{"formula": "O vacancy at the 180° domain wall on (100) in polar orthorhombic (Pca2₁) HfO2", "case": "same tetragonal distortion in both domains, no polar-layer offset, q = +2, defect at nonpolar parent coordinates (0.25, 0.25, 0.25), 4-coordinate O site, 51 Å² of DW per defect, DW motion without O leaving its cation tetrahedron", "xc": "LDA on r²SCAN+rVV10 geometries", "remark": "not checked against measurements; depends on the cell's width", "DW migration barrier, defect-free, same wall area [eV]": 0.316}
{"formula": "vacuum-separated Hf0.5Zr0.5O2 (100) slab containing 4 cation planes and constructed from the non-centrosymmetric orthorhombic structure (space group Pca2_1)", "case": "spontaneous polarization along c, Hf/Zr/Hf/Zr plane sequence, top and bottom surfaces each with 2 H2O added per 26 Å²", "xc": "r²SCAN+rVV10", "remark": "not checked against measurements", "average bond length of 2-fold coordinated O at the negative polar surface [Å]": 2.01, "mean atoms-in-molecules (AIM) charge per O atom bonded to 2 cations at the negative (P−) polar face [e]": -1.26, "average bond length of 3-fold coordinated O at the negative polar surface [Å]": 2.13, "mean atoms-in-molecules (AIM) charge per O atom bonded to 3 cations at the negative (P−) polar face [e]": -1.34, "d_avg(OH–cation) for 2-fold coordination at the negative polar surface [Å]": 2.20, "avg. Bader partial charge of OH (bound to 2 cations, negative polar surface) [e]": -0.70}
{"formula": "Co/Si-terminated B20 CoSi(210) with a flat, clean surface", "case": "cut with its top layer 0.18 Å above the next (Co/Si) layer, termination variant 1, primitive surface cell", "xc": "r2SCAN", "first-to-second-layer spacing relaxation, Δd_12 (contraction negative) [%]": -13.0}
{"formula": "CsCl-type ruthenium monosilicide", "sg": "Pm-3m", "xc": "optB88-vdW//rev-vdW-DF2", "ΔH_f [eV per atom]": -0.48, "experiment": "RuSi (phase not stated): formation enthalpy -84.098 kJ/mol"}